Simulation summary

monoclinic V5Ta5K6O28 (Cm)
functional: DFT (r2SCAN)
atomic volume: 13.8 Å³/atom

orthorhombic AlRh (Pnma)
functional: DFT (r2SCAN)
atomic volume: 14.4 Å³/atom